Calculated properties

## conversion of adsorbed MoI4 and adsorbed SiCl3 into adsorbed MoI3 and adsorbed SiCl3I on Si-terminated Mo5Si3(110)
optB88-vdW//rev-vdW-DF2 results
remark: this method puts whole depositions too far uphill
reaction energy (each species adsorbed separately): -0.36 eV